Simulation summary

diamond cubic Si [Fd-3m], O on Si's site, charge -1, C2v symmetry by HSE06 at r2SCAN's lattice → mean O–Si distance over 2 neighbors of the defect O atom in a 64-site cell with one k-point 1.675 Å